Task: estimate the DFT (PBEsol) result for tetragonal SmTi2AlN (P4/mmm, tetragonal) (at 4.5 GPa).
Answer: DOS near EF (about ±0.2 eV) 1.783 states/eV per atom, spin polarisation of the electronic states near the Fermi level 58.01 % and max. atomic spin moment ms 5.252 Bohr magnetons

Q: What does hybrid DFT (HSE06) give for trigonal TaNbInC (P-3m1, trigonal)?
A: The DOS near EF (about ±0.2 eV) is 0.336 states/eV per atom, the modulus of rigidity (Hill average) is 116.0 GPa, the E_Hill is 287.6 GPa, the C11 is 333.1 GPa, the C12 is 84.62 GPa and the C13 is 128.8 GPa.

Q: What does DFT (PBEsol) give for Pd5Pt (P-62m)?
A: The DOS near EF (about ±0.2 eV) is 2.218 states/eV per atom, the modulus of rigidity (Hill average) is 49.18 GPa, the E_Hill is 137.1 GPa, the C11 is 303.3 GPa, the C12 is 196.5 GPa and the C13 is 157.4 GPa.

Task: estimate the SCAN result for rhombohedral CaScS2 (R-3m, rhombohedral).
Answer: DOS near EF (about ±0.2 eV) 0.416 states/eV per atom and avg. Fermi velocity vF 5.220 10⁵ m/s

Task: estimate the rVV10 result for orthorhombic dicopper telluride (Cmcm, orthorhombic) (-2% biaxial strain parallel to (010)).
Answer: DOS near EF (about ±0.2 eV) 0.488 states/eV per atom, energy relative to the unstrained structure 1.169 meV per atom and average in-plane stress (tensile positive) -0.321 GPa

Task: estimate the DFT (r2SCAN) result for cubic Co7Al (Fm-3m, cubic).
Answer: DOS near EF (about ±0.2 eV) 0.671 states/eV per atom, spin polarisation of the electronic states near the Fermi level -61.84 % and max. atomic spin moment ms 1.874 Bohr magnetons

Q: What does DFT (PBEsol) give for cubic Nb6MnMg (Pm-3, cubic) (-2.4% [111] uniaxial strain) (remark: doubtful: the average over energy may be far from the value at the Fermi level itself, and can even change the other way)?
A: The DOS near EF (about ±0.2 eV) is 0.735 states/eV per atom.

Q: What does DFT (PBEsol) give for cubic Mo3IrN (Pm-3m, cubic) (at the lattice parameters of Cr3IrN)?
A: The DOS near EF (about ±0.2 eV) is 0.658 states/eV per atom, the modulus of rigidity (Hill average) is 344.4 GPa, the E_Hill is 897.3 GPa, the C11 is 1414 GPa, the C12 is 429.7 GPa and the C44 is 270.4 GPa.

Q: What does DFT (PBEsol) give for CrRh (Pmma) (+1.8% shear strain between [010] and [001])?
A: The DOS near EF (about ±0.2 eV) is 1.000 states/eV per atom, the avg. Fermi velocity vF is 3.495 10⁵ m/s, the energy relative to the unstrained structure is 1.583 meV per atom and the shearing stress (τ) is 2.239 GPa.

Task: estimate the rev-vdW-DF2 result for Pd3Al2Sn3 (R-3m) (on the lattice of Pd3In2Sn3).
Answer: DOS near EF (about ±0.2 eV) 0.383 states/eV per atom

Task: estimate the rVV10 result for tetragonal Ba2CdPb7 (P-4m2, tetragonal).
Answer: DOS near EF (about ±0.2 eV) 0.535 states/eV per atom

Task: estimate the DFT (PBEsol) result for tetragonal Ta4RhNi (I422, tetragonal) (at the lattice parameters of Ta4RhSn).
Answer: DOS near EF (about ±0.2 eV) 0.985 states/eV per atom, modulus of rigidity (Hill average) 53.86 GPa, E_Hill 143.6 GPa, C11 225.6 GPa, C12 138.1 GPa and C13 74.91 GPa

Q: What does vdW-DF-C09 give for Y2C electride (R-3m) (+3.38% shear strain between [11-20] and [0001])?
A: The DOS near EF (about ±0.2 eV) is 0.921 states/eV per atom, the avg. Fermi velocity vF is 2.264 10⁵ m/s, the energy relative to the unstrained structure is 1.010 meV per atom and the shearing stress (τ) is 0.432 GPa.

Task: estimate the DFT (r2SCAN) result for trigonal PdPt2NiGe2 (P3m1, trigonal) (at 1.5 GPa).
Answer: DOS near EF (about ±0.2 eV) 0.361 states/eV per atom

Task: estimate the optPBE-vdW result for trigonal V2Cu (P-3m1, trigonal).
Answer: DOS near EF (about ±0.2 eV) 1.261 states/eV per atom

Task: estimate the mTASK result for Te2Se (P-3m1) (remark: doubtful).
Answer: DOS near EF (about ±0.2 eV) 0.198 states/eV per atom

Q: What does WC give for 1T-palladium diselenide (uniaxially strained by +2.4% along [0001], zero transverse strain)?
A: The DOS near EF (about ±0.2 eV) is 0.407 states/eV per atom and the avg. Fermi velocity vF is 4.785 10⁵ m/s.

Q: What does SCAN give for BaAg2PbSSe3 (Cm)?
A: The DOS near EF (about ±0.2 eV) is 0.544 states/eV per atom.

Q: What does TM give for tetragonal CaCuAsF (P4/nmm, tetragonal) (at the lattice parameters of SrCuAsF)?
A: The DOS near EF (about ±0.2 eV) is 0.433 states/eV per atom.

Q: What does TM give for hexagonal titanium(IV) selenide (P6_3mc, hexagonal)?
A: The DOS near EF (about ±0.2 eV) is 0.302 states/eV per atom.

Task: estimate the DFT (PBEsol) result for cubic barium ruthenium trioxide (at 12 GPa).
Answer: DOS near EF (about ±0.2 eV) 0.701 states/eV per atom, spin polarisation of the electronic states near the Fermi level 1.82 % and max. atomic spin moment ms 0.648 Bohr magnetons

Q: What does vdW-DF-C09 give for orthorhombic LaRuSi2 (Cmcm, orthorhombic) (at the lattice parameters of LaFeSi2)?
A: The DOS near EF (about ±0.2 eV) is 0.557 states/eV per atom.

Task: estimate the vdW-DF-cx result for hexagonal MgNb2B6 (P6/mmm, hexagonal).
Answer: DOS near EF (about ±0.2 eV) 0.163 states/eV per atom

Q: What does DFT (PBEsol) give for trigonal V2Ru (P-3m1, trigonal)?
A: The DOS near EF (about ±0.2 eV) is 0.582 states/eV per atom, the modulus of rigidity (Hill average) is 115.5 GPa, the E_Hill is 301.6 GPa, the C11 is 400.7 GPa, the C12 is 176.6 GPa and the C13 is 195.2 GPa.